In experiments on NbC (Fm-3m), the mean surface energy is 2.35 J/m². According to PET-OMAD-S (machine-learned potential), the (110) surface of rock-salt NbC in Fm-3m (9.4 Å film) has a surface energy of 3.18 J/m².
At the DFT-PBEsol level, AlBP₂(1 0 0) surface in C2/m, no. 12 (11.8 Å thick) shows a surface energy of 0.79 J/m².
According to RPBE, the (100) surface of Pb2SnSe3 in Immm (4.3 Å film) (remark: doubtful: it includes the strain energy of another functional's geometry) has a surface energy of 0.13 J/m².
At the DFT-PBE level, SrVN₂(0 1 0) surface in P2₁/c, no. 14 (3.7 Å thick) (remark: doubtful: it includes the strain energy of another functional's geometry) shows a surface energy of 0.91 J/m².